Computed values

[GGA-PBEsol] PdCuZr₄As₆ (I4̄2m) (remark: doubtful): energy of mixing from Zr2PdAs3 and Zr2CuAs3 in the P-4m2 structure = -5.849 meV/atom